Calculated properties

compound  space group  method  lattice constant a [Å]  cell parameter along the b axis [Å]  lattice parameter c [Å]  density [g cm⁻³]  mean NN distance [Å]
Zr₂MgO₅  Cmcm  DFT-PBEsol  3.965  10.36  10.43  4.450  2.024